Calculated properties

Al3FeRu4 (space group P4/mmm) was studied in PBEsol, where its spin-resolved plasma frequency ω_p (each spin) equals 2.9 eV, its single-spin density of states at the Fermi energy equals 0.28 per eV per atom, its electron-phonon coupling strength for carriers of either spin equals 0.22 and its transport EPC parameter in each spin channel equals 0.22. Within r2SCAN, Ho2NiSn6 (space group Cmmm) is found to have a ħω_p,a of 5.6 eV, a plasma frequency along the b axis of 2.6 eV and a plasma energy along the c axis of 4.9 eV. Rh3Te8 (space group R-3) was studied in r2SCAN, where its ħω_p,a equals 2.7 eV and its plasma energy along the c axis equals 1.4 eV. Y2Ni3PdGe4 (space group P-4m2) was studied in r2SCAN, where its plasma energy ħω_p equals 4.8 eV, its Fermi velocity v_F (rms) equals 0.52 ×10⁶ m/s, its total DOS at the Fermi level (both spins) equals 0.53 per eV per atom, its electron-phonon coupling parameter λ_ep equals 0.44, its electron-phonon coupling parameter for transport equals 0.47 and its phonon energy ħω where cumulative λ_tr(ω) reaches λ_tr/2 equals 15 meV. Within r2SCAN, GaPdY (space group Pnma) is found to have a plasma energy ħω_p of 3.8 eV, a Fermi velocity v_F (rms) of 0.45 ×10⁶ m/s, a logarithmic moment ω_ln of the Eliashberg function of 11 meV, an α²F(ω)/ω-weighted RMS phonon energy of 13 meV, a λ⟨ω²⟩ of 90 meV² and a λ-weighted median phonon energy of 11 meV. BaZnSn (space group P63/mmc) was studied in r2SCAN, where its plasma energy ħω_p equals 1.5 eV, its Fermi velocity v_F (rms) equals 0.43 ×10⁶ m/s, its logarithmic moment ω_ln of the Eliashberg function equals 9.4 meV, its α²F(ω)/ω-weighted RMS phonon energy equals 12 meV, its λ⟨ω²⟩ equals 17 meV² and its λ-weighted median phonon energy equals 9.7 meV. Within r2SCAN, Ga3RuTm (space group Pm-3m) is found to have a plasma energy ħω_p of 3.7 eV, a Fermi velocity v_F (rms) of 0.53 ×10⁶ m/s, a total DOS at the Fermi level (both spins) of 0.32 per eV per atom, an electron-phonon coupling parameter λ_ep of 0.37, an electron-phonon coupling parameter for transport of 0.39 and a phonon energy ħω where cumulative λ_tr(ω) reaches λ_tr/2 of 14 meV. Al4Ge2RuY2 (space group I4/mmm) was studied in r2SCAN, where its ħω_p,a equals 3.7 eV and its plasma energy along the c axis equals 2.8 eV. Within r2SCAN, Al9Sr5 (space group R-3m) is found to have a ħω_p,a of 3.8 eV and a plasma energy along the c axis of 1.4 eV. Within r2SCAN, BaZn2Si2 (space group I4/mmm) is found to have a ħω_p,a of 4.2 eV and a plasma energy along the c axis of 3.2 eV. Ni4ScSi (space group Cmmm) was studied in r2SCAN, where its plasma energy ħω_p equals 4.6 eV, its Fermi velocity v_F (rms) equals 0.41 ×10⁶ m/s, its logarithmic moment ω_ln of the Eliashberg function equals 21 meV, its α²F(ω)/ω-weighted RMS phonon energy equals 24 meV, its λ⟨ω²⟩ equals 180 meV² and its λ-weighted median phonon energy equals 19 meV. Within r2SCAN, AuPdPtTi (space group I-4m2) is found to have a plasma energy ħω_p of 4.2 eV, a Fermi velocity v_F (rms) of 0.54 ×10⁶ m/s, a logarithmic moment ω_ln of the Eliashberg function of 17 meV, an α²F(ω)/ω-weighted RMS phonon energy of 20 meV, a λ⟨ω²⟩ of 60 meV² and a λ-weighted median phonon energy of 18 meV. Within r2SCAN, P2Ru2Y (space group I4/mmm) is found to have a ħω_p,a of 3.7 eV and a plasma energy along the c axis of 5.4 eV. Hf2NbC3 (space group P-3m1) was studied in r2SCAN, where its plasma energy ħω_p equals 4.8 eV, its Fermi velocity v_F (rms) equals 0.65 ×10⁶ m/s, its logarithmic moment ω_ln of the Eliashberg function equals 30 meV, its α²F(ω)/ω-weighted RMS phonon energy equals 45 meV, its λ⟨ω²⟩ equals 1100 meV² and its λ-weighted median phonon energy equals 24 meV. Within PBEsol, FePt4 (space group I4/m) is found to have a majority-spin plasma energy of 2.5 eV, a N(E_F) for majority spin of 0.58 per eV per atom, an electron-phonon coupling strength in the majority-spin channel of 0.32, a transport EPC parameter in the majority spin channel of 0.36, an ω_p for minority-spin electrons of 3.0 eV and a minority-spin electronic density of states N_↓(E_F) of 0.78 per eV per atom. Within r2SCAN, Ga2NiY (space group Cmcm) is found to have a plasma energy ħω_p of 4.0 eV, a Fermi velocity v_F (rms) of 0.55 ×10⁶ m/s, a total DOS at the Fermi level (both spins) of 0.34 per eV per atom, an electron-phonon coupling parameter λ_ep of 0.29, an electron-phonon coupling parameter for transport of 0.31 and a phonon energy ħω where cumulative λ_tr(ω) reaches λ_tr/2 of 15 meV. Within r2SCAN, DyRu2Si2 (space group I4/mmm) is found to have a plasma energy ħω_p of 4.7 eV, a Fermi velocity v_F (rms) of 0.59 ×10⁶ m/s, a total DOS at the Fermi level (both spins) of 0.41 per eV per atom, an electron-phonon coupling parameter λ_ep of 0.30, an electron-phonon coupling parameter for transport of 0.31 and a phonon energy ħω where cumulative λ_tr(ω) reaches λ_tr/2 of 16 meV. Within r2SCAN, ullmannite-type PdSSb is found to have a plasma energy ħω_p of 2.4 eV, a Fermi velocity v_F (rms) of 0.37 ×10⁶ m/s, a logarithmic moment ω_ln of the Eliashberg function of 18 meV, an α²F(ω)/ω-weighted RMS phonon energy of 23 meV, a λ⟨ω²⟩ of 140 meV² and a λ-weighted median phonon energy of 21 meV. Within r2SCAN, NbPSe (space group Immm) is found to have a ħω_p,a of 3.2 eV, a plasma frequency along the b axis of 3.4 eV and a plasma energy along the c axis of 2.2 eV. Y5Ge3 (space group P63/mcm) was studied in r2SCAN, where its ħω_p,a equals 1.6 eV and its plasma energy along the c axis equals 1.8 eV. CuGaPt6 (space group Fm-3m) was studied in r2SCAN, where its plasma energy ħω_p equals 4.8 eV, its Fermi velocity v_F (rms) equals 0.34 ×10⁶ m/s, its total DOS at the Fermi level (both spins) equals 1.13 per eV per atom, its electron-phonon coupling parameter λ_ep equals 0.69, its electron-phonon coupling parameter for transport equals 0.74 and its phonon energy ħω where cumulative λ_tr(ω) reaches λ_tr/2 equals 11 meV. AsGeLaNi2 (space group P4/nmm) was studied in r2SCAN, where its ħω_p,a equals 4.7 eV and its plasma energy along the c axis equals 3.7 eV. YZn3Si (space group I4mm) was studied in r2SCAN, where its ħω_p,a equals 4.7 eV and its plasma energy along the c axis equals 2.9 eV. Zr6GaBi2 (space group P-62m) was studied in PBEsol + spin-orbit coupling, where its ħω_p,a equals 1.4 eV and its plasma energy along the c axis equals 2.9 eV. Within r2SCAN, FeB-type TiSi (space group Pnma) is found to have a plasma energy ħω_p of 2.5 eV, a Fermi velocity v_F (rms) of 0.38 ×10⁶ m/s, a total DOS at the Fermi level (both spins) of 0.23 per eV per atom, an electron-phonon coupling parameter λ_ep of 0.12, an electron-phonon coupling parameter for transport of 0.12 and a phonon energy ħω where cumulative λ_tr(ω) reaches λ_tr/2 of 29 meV. Within PBEsol + spin-orbit coupling, Nb2CTeS (space group P3m1) is found to have a plasma energy ħω_p of 1.5 eV, a Fermi velocity v_F (rms) of 0.31 ×10⁶ m/s, a logarithmic moment ω_ln of the Eliashberg function of 21 meV, an α²F(ω)/ω-weighted RMS phonon energy of 28 meV, a λ⟨ω²⟩ of 160 meV² and a λ-weighted median phonon energy of 22 meV. Within r2SCAN, Sc2SiTe (space group R-3m) is found to have a plasma energy ħω_p of 2.4 eV, a Fermi velocity v_F (rms) of 0.58 ×10⁶ m/s, a total DOS at the Fermi level (both spins) of 0.15 per eV per atom, an electron-phonon coupling parameter λ_ep of 0.11, an electron-phonon coupling parameter for transport of 0.11 and a phonon energy ħω where cumulative λ_tr(ω) reaches λ_tr/2 of 28 meV. NTaZr (space group P4/nmm) was studied in PBEsol + spin-orbit coupling, where its ħω_p,a equals 5.5 eV and its plasma energy along the c axis equals 4.1 eV. AgLuSi (space group P-62m) was studied in r2SCAN, where its plasma energy ħω_p equals 1.5 eV, its Fermi velocity v_F (rms) equals 0.36 ×10⁶ m/s, its logarithmic moment ω_ln of the Eliashberg function equals 15 meV, its α²F(ω)/ω-weighted RMS phonon energy equals 22 meV, its λ⟨ω²⟩ equals 62 meV² and its λ-weighted median phonon energy equals 13 meV. Within r2SCAN, LaNiSi2 (space group Cmcm) is found to have a ħω_p,a of 4.5 eV, a plasma frequency along the b axis of 3.2 eV and a plasma energy along the c axis of 5.0 eV. Within r2SCAN, B6Ca3Rh8 (space group Fmmm) is found to have a plasma energy ħω_p of 3.4 eV, a Fermi velocity v_F (rms) of 0.46 ×10⁶ m/s, a logarithmic moment ω_ln of the Eliashberg function of 25 meV, an α²F(ω)/ω-weighted RMS phonon energy of 37 meV, a λ⟨ω²⟩ of 460 meV² and a λ-weighted median phonon energy of 21 meV. Within r2SCAN, Cu2Ge2Tm (space group I4/mmm) is found to have a plasma energy ħω_p of 4.7 eV, a Fermi velocity v_F (rms) of 0.85 ×10⁶ m/s, a logarithmic moment ω_ln of the Eliashberg function of 13 meV, an α²F(ω)/ω-weighted RMS phonon energy of 16 meV, a λ⟨ω²⟩ of 66 meV² and a λ-weighted median phonon energy of 11 meV.